According to r²SCAN, YbB$_2$O$_4$Cl (P$\bar{1}$) has a magnitude of the Yb spin magnetic moment with spin-orbit coupling of 0.83 μ_B and a total spin magnetic moment with spin-orbit coupling of 0.91 μB per formula unit.

According to r²SCAN, BaSmCuS$_3$ (Cmcm) has a V$_{zz}$ at the Ba nucleus of 2.72 ×10²¹ V/m², a Ba-site field-gradient asymmetry parameter of 0.56, a magnitude of e²qQ/h at the Ba site of 15.5 MHz, a maximum barium nuclear quadrupole resonance (NQR) frequency of 8.16 MHz, a V$_{zz}$ at the Cu nucleus of -1.49 ×10²¹ V/m² and a Cu-site field-gradient asymmetry parameter of 0.54.

At the r²SCAN+rVV10 level, EuYbI4 (P2/m) shows a magnitude of the Eu spin magnetic moment with spin-orbit coupling of 6.90 μ_B and a total spin magnetic moment with spin-orbit coupling of 6.99 μB per formula unit.

According to r²SCAN, Y$_3$IrPd$_2$In$_3$ (P$\bar{6}$2m) has a CIELAB lightness of 73, a CIELAB a* of 3, a CIELAB b* of -3 and a C* (CIELAB color) of 4.